Calculated properties

We ran RPBE//rev-vdW-DF2 on MoCl$_3$ on the (111) surface of molybdenum (remark: the same calculation in rev-vdW-DF2 missed its lab check on binding energies; some starts fell apart, so it may be short-lived) and found that its harmonic Gibbs free energy of adsorption at 10 Pa and 200 °C is -4.19 eV, its harmonic Gibbs free energy of adsorption at 10 Pa and 300 °C is -3.91 eV and its harmonic Gibbs free energy of adsorption at 10 Pa and 400 °C is -3.62 eV.
When SiH$_3$Cl adsorbed on the Co/Si termination of CoSi$_2$(110) is calculated with rev-vdW-DF2 (remark: this method missed its lab check on binding energies; some starts fell apart, so it may be short-lived), the harmonic Gibbs free energy of adsorption at 10 Pa and 200 °C is 0.69 eV, the harmonic Gibbs free energy of adsorption at 10 Pa and 300 °C is 0.90 eV and the harmonic Gibbs free energy of adsorption at 10 Pa and 400 °C is 1.12 eV.